{"compound": "tetragonal V4Zr", "space_group": "I4/m", "method": "PET-OMat-S (machine-learned potential)", "elastic constant C44 [GPa]": 11.44, "Poisson's ratio (Hill average)": 0.438, "longitudinal speed of sound in a polycrystal [km/s]": 4.914, "transverse speed of sound in a polycrystal [km/s]": 1.631, "elastic Debye temperature [K]": 222.1}
{"compound": "rhombohedral AlCaCu2", "space_group": "R-3m", "method": "SevenNet-l3i5 (machine-learned potential)", "elastic constant C44 [GPa]": 17.00, "Poisson's ratio (Hill average)": 0.296, "longitudinal speed of sound in a polycrystal [km/s]": 4.755, "transverse speed of sound in a polycrystal [km/s]": 2.558, "elastic Debye temperature [K]": 315.3}
{"compound": "rhombohedral Al3CoNb2", "space_group": "R-3m", "method": "SevenNet-l3i5 (machine-learned potential)", "elastic constant C44 [GPa]": 80.90, "Poisson's ratio (Hill average)": 0.290, "longitudinal speed of sound in a polycrystal [km/s]": 6.636, "transverse speed of sound in a polycrystal [km/s]": 3.607, "elastic Debye temperature [K]": 487.2}
{"compound": "tetragonal BaGeIr", "space_group": "P4/nmm", "method": "PET-MAD-S 1.6 (machine-learned potential)", "elastic constant C44 [GPa]": 4.35, "Poisson's ratio (Hill average)": 0.269}
{"compound": "TaW2SiMo2", "space_group": "I4/mmm", "method": "PET-OMat-S (machine-learned potential)", "elastic constant C44 [GPa]": 87.35, "Poisson's ratio (Hill average)": 0.365, "longitudinal speed of sound in a polycrystal [km/s]": 4.940, "transverse speed of sound in a polycrystal [km/s]": 2.280, "elastic Debye temperature [K]": 304.9}
{"compound": "rhombohedral MgSSeSr", "space_group": "R3m", "method": "MACE-MPA-0 (machine-learned potential)", "elastic constant C44 [GPa]": 32.31, "Poisson's ratio (Hill average)": 0.273, "longitudinal speed of sound in a polycrystal [km/s]": 4.870, "transverse speed of sound in a polycrystal [km/s]": 2.723, "elastic Debye temperature [K]": 311.7}
{"compound": "trigonal CdHg3Se8Zn4", "space_group": "P3m1", "method": "Stillinger-Weber (force field)", "elastic constant C44 [GPa]": 19.34, "Poisson's ratio (Hill average)": 0.319, "longitudinal speed of sound in a polycrystal [km/s]": 3.732, "transverse speed of sound in a polycrystal [km/s]": 1.925, "elastic Debye temperature [K]": 218.7}
{"compound": "BaLaMn2S5", "space_group": "P4/mmm", "method": "MACE-MPA-0 (machine-learned potential)", "elastic constant C44 [GPa]": 10.44, "Poisson's ratio (Hill average)": 0.354, "longitudinal speed of sound in a polycrystal [km/s]": 4.332, "transverse speed of sound in a polycrystal [km/s]": 2.060, "elastic Debye temperature [K]": 242.3}
{"compound": "rhombohedral Mn7S2Te5", "space_group": "R3m", "method": "MACE-MPA-0 (machine-learned potential)", "elastic constant C44 [GPa]": 11.78, "Poisson's ratio (Hill average)": 0.321, "longitudinal speed of sound in a polycrystal [km/s]": 3.559, "transverse speed of sound in a polycrystal [km/s]": 1.827, "elastic Debye temperature [K]": 196.3}
{"compound": "tetragonal Cu12SnZn3", "space_group": "P4/mmm", "method": "PET-OMAD-S (machine-learned potential)", "elastic constant C44 [GPa]": 72.89, "Poisson's ratio (Hill average)": 0.346, "longitudinal speed of sound in a polycrystal [km/s]": 4.601, "transverse speed of sound in a polycrystal [km/s]": 2.234, "elastic Debye temperature [K]": 323.9}
{"compound": "Cs3Cl2Br", "space_group": "P-6m2", "method": "PET-OMat-S (machine-learned potential)", "elastic constant C44 [GPa]": 5.27, "Poisson's ratio (Hill average)": 0.325, "longitudinal speed of sound in a polycrystal [km/s]": 2.294, "transverse speed of sound in a polycrystal [km/s]": 1.167, "elastic Debye temperature [K]": 108.5}
{"compound": "tetragonal Ag2CuPTe4", "space_group": "I-4", "method": "PET-MAD-S 1.6 (machine-learned potential)", "elastic constant C44 [GPa]": 21.53, "Poisson's ratio (Hill average)": 0.352, "longitudinal speed of sound in a polycrystal [km/s]": 3.365, "transverse speed of sound in a polycrystal [km/s]": 1.606, "elastic Debye temperature [K]": 175.6}
{"compound": "tetragonal As3Ga2In4Sb3", "space_group": "P-4m2", "method": "SG4", "elastic constant C44 [GPa]": 30.45, "Poisson's ratio (Hill average)": 0.303, "Vickers hardness (empirical estimate) [GPa]": 3.556, "longitudinal speed of sound in a polycrystal [km/s]": 3.849, "transverse speed of sound in a polycrystal [km/s]": 2.046, "elastic Debye temperature [K]": 220.9}
{"compound": "rhombohedral AlMo4TiW2", "space_group": "R-3m", "system": "R-3m order with 50% unlike pairs", "method": "EAM (force field)", "elastic constant C44 [GPa]": 88.59, "highest zone-centre vibration of the computed cell [cm⁻¹]": 282.9, "energy relative to the R-3m order with 100% unlike pairs [meV/atom]": -46.27, "Poisson's ratio (Hill average)": 0.299, "longitudinal speed of sound in a polycrystal [km/s]": 5.588, "transverse speed of sound in a polycrystal [km/s]": 2.990}
{"compound": "MnNi2P", "space_group": "P4/mmm", "method": "PET-OMat-S (machine-learned potential)", "elastic constant C44 [GPa]": 71.10, "highest zone-centre vibration of the computed cell [cm⁻¹]": 304.0, "Poisson's ratio (Hill average)": 0.319, "longitudinal speed of sound in a polycrystal [km/s]": 5.712, "transverse speed of sound in a polycrystal [km/s]": 2.947, "elastic Debye temperature [K]": 441.2}
{"compound": "trigonal CdCsF6Sc", "space_group": "P312", "method": "SevenNet-0 (machine-learned potential)", "elastic constant C44 [GPa]": 10.05, "Poisson's ratio (Hill average)": 0.329, "longitudinal speed of sound in a polycrystal [km/s]": 3.324, "transverse speed of sound in a polycrystal [km/s]": 1.679, "elastic Debye temperature [K]": 202.5}
{"compound": "hexagonal Au2Ge3", "space_group": "P6_3/mmc", "method": "PET-OMAD-S (machine-learned potential)", "elastic constant C44 [GPa]": 4.93, "Poisson's ratio (Hill average)": 0.449, "longitudinal speed of sound in a polycrystal [km/s]": 3.253, "transverse speed of sound in a polycrystal [km/s]": 0.992, "elastic Debye temperature [K]": 124.8}
{"compound": "tetragonal lithia", "space_group": "P4_2/mnm", "method": "MACE-MPA-0 (machine-learned potential)", "elastic constant C44 [GPa]": 53.89, "Poisson's ratio (Hill average)": 0.292}
{"compound": "rhombohedral BIr3Pb", "space_group": "R-3m", "method": "MACE-MPA-0 (machine-learned potential)", "elastic constant C44 [GPa]": 65.68, "Poisson's ratio (Hill average)": 0.336, "longitudinal speed of sound in a polycrystal [km/s]": 4.305, "transverse speed of sound in a polycrystal [km/s]": 2.142, "elastic Debye temperature [K]": 289.4}
{"compound": "tetragonal Ir3V", "space_group": "I4/mmm", "method": "PET-OMat-S (machine-learned potential)", "elastic constant C44 [GPa]": 240.8, "Poisson's ratio (Hill average)": 0.249, "longitudinal speed of sound in a polycrystal [km/s]": 5.582, "transverse speed of sound in a polycrystal [km/s]": 3.227, "elastic Debye temperature [K]": 441.0}
{"compound": "rhombohedral Cl6KNaSr2", "space_group": "R3", "method": "PET-OMAD-S (machine-learned potential)", "elastic constant C44 [GPa]": 9.44, "Poisson's ratio (Hill average)": 0.348, "longitudinal speed of sound in a polycrystal [km/s]": 3.562, "transverse speed of sound in a polycrystal [km/s]": 1.719, "elastic Debye temperature [K]": 184.3}
{"compound": "tetragonal Co2GeMg2", "space_group": "P4/mbm", "method": "DFT (r2SCAN)", "remark": "doubtful", "elastic constant C44 [GPa]": 52.11, "Poisson's ratio (Hill average)": 0.282, "longitudinal speed of sound in a polycrystal [km/s]": 5.782, "transverse speed of sound in a polycrystal [km/s]": 3.184, "elastic Debye temperature [K]": 431.3}
{"compound": "Ti2Co2Cu2PbAl", "space_group": "P-4m2", "method": "SevenNet-l3i5 (machine-learned potential)", "elastic constant C44 [GPa]": 48.12, "Poisson's ratio (Hill average)": 0.386, "longitudinal speed of sound in a polycrystal [km/s]": 4.552, "transverse speed of sound in a polycrystal [km/s]": 1.960, "elastic Debye temperature [K]": 273.5}
{"compound": "tetragonal IrZr", "space_group": "P4/mmm", "method": "PET-OMat-S (machine-learned potential)", "elastic constant C44 [GPa]": 45.44, "Poisson's ratio (Hill average)": 0.426, "longitudinal speed of sound in a polycrystal [km/s]": 4.082, "transverse speed of sound in a polycrystal [km/s]": 1.461, "elastic Debye temperature [K]": 188.9}